Task: estimate the PBEsol result for ScTe [P4/nmm].
Answer: density of electronic states g(E) within roughly 0.2 eV on either side of the Fermi level 0.630 states/eV per atom, average band velocity magnitude at EF 4.111 10⁵ m/s, direction-averaged ωp 3.644 eV, unscreened plasma energy in the basal plane 4.230 eV, unscreened plasma frequency along c 2.011 eV and mean ρ0 × λ over crystal directions 17.21 10⁻¹⁶ Ω m²

Q: What does HSE06 give for Hf2GaSi3 [R-3m]?
A: The density of electronic states g(E) within roughly 0.2 eV on either side of the Fermi level is 0.448 states/eV per atom.

Task: estimate the HSE03 result for SrLa2Cu [P4mm] (on the lattice of SrLa2Ag).
Answer: density of electronic states g(E) within roughly 0.2 eV on either side of the Fermi level 1.087 states/eV per atom and average band velocity magnitude at EF 2.442 10⁵ m/s

Q: What does PBEsol give for tetragonal Hf2Ge [#140]?
A: The density of electronic states g(E) within roughly 0.2 eV on either side of the Fermi level is 0.389 states/eV per atom, the direction-averaged ωp is 3.784 eV, the unscreened plasma energy in the basal plane is 2.870 eV, the unscreened plasma frequency along c is 5.146 eV, the mean ρ0 × λ over crystal directions is 17.93 10⁻¹⁶ Ω m² and the ρ0λ within the basal plane is 28.60 10⁻¹⁶ Ω m².

Q: What does mBEEF give for orthorhombic MgPt5 [#65] (uniaxially strained by +1.5% along [100], zero transverse strain)?
A: The density of electronic states g(E) within roughly 0.2 eV on either side of the Fermi level is 0.748 states/eV per atom.

Task: estimate the rVV10 result for trigonal VZrS3Te [#156] (constrained to the HfZrS3Te lattice).
Answer: density of electronic states g(E) within roughly 0.2 eV on either side of the Fermi level 0.504 states/eV per atom, spin polarization P close to the Fermi level 75.33 % and largest on-site spin moment 1.325 μ_B

Task: estimate the r2SCAN+rVV10 result for orthorhombic CrRh2 [#71] (remark: not the ground state; doubtful: a missing or small moment may come from starting with too little spin, or none).
Answer: density of electronic states g(E) within roughly 0.2 eV on either side of the Fermi level 1.195 states/eV per atom

Task: estimate the optB86b-vdW result for orthorhombic TiWB [#63].
Answer: density of electronic states g(E) within roughly 0.2 eV on either side of the Fermi level 0.501 states/eV per atom

Task: estimate the BEEF-vdW result for tetragonal CdSn3Se4 [#123] (+4.5% [100]/[001] shear strain).
Answer: density of electronic states g(E) within roughly 0.2 eV on either side of the Fermi level 0.089 states/eV per atom, strain energy per atom 2.915 meV/atom and shearing stress (τ) 0.748 GPa

Task: estimate the r2SCAN+SOC result for tetragonal SrCa2Zn3 [#123].
Answer: density of electronic states g(E) within roughly 0.2 eV on either side of the Fermi level 0.675 states/eV per atom

Q: What does PBEsol give for tetragonal Ta2CrMn [#123]?
A: The density of electronic states g(E) within roughly 0.2 eV on either side of the Fermi level is 0.726 states/eV per atom, the average band velocity magnitude at EF is 3.994 10⁵ m/s, the arithmetic mean of the Voigt and Reuss shear moduli is 95.60 GPa, the Young's modulus (Voigt–Reuss–Hill average) is 254.1 GPa, the single-crystal elastic constant C11 is 435.2 GPa and the single-crystal elastic constant C12 is 158.0 GPa.

Q: What does WC give for cubic Ta6CuSn [#200] (remark: doubtful: the average over energy may be far from the value at the Fermi level itself, and can even change the other way)?
A: The density of electronic states g(E) within roughly 0.2 eV on either side of the Fermi level is 1.380 states/eV per atom.

Q: What does r2SCAN give for orthorhombic Ru3CdAl4 [#47]?
A: The density of electronic states g(E) within roughly 0.2 eV on either side of the Fermi level is 0.290 states/eV per atom.

Task: estimate the TPSS result for cubic YScZnIn [#216].
Answer: density of electronic states g(E) within roughly 0.2 eV on either side of the Fermi level 0.771 states/eV per atom and average band velocity magnitude at EF 2.861 10⁵ m/s

Q: What does LDA give for orthorhombic ordered Sn0.5Ge2.5Pb [#35]?
A: The density of electronic states g(E) within roughly 0.2 eV on either side of the Fermi level is 0.084 states/eV per atom.

Task: estimate the WC result for hexagonal YMgGa [#186] (external pressure of 4 GPa).
Answer: density of electronic states g(E) within roughly 0.2 eV on either side of the Fermi level 0.630 states/eV per atom